trimethylsilylated α-cristobalite SiO2(101) with 2.4 OSiMe3 and 2.4 OH per nm², etch step (*O)Si(CH3)3 + SF4(g) → (*O)SiF(CH3)2 + CH3(SF3)(g) (SF4 replacing CH3), surface area of 1.63 nm² per cell / RPBE//r²SCAN+rVV10 (remark: not checked against measurements; a better way to the gas may need less) / desorption energy of the product molecule: -0.32 eV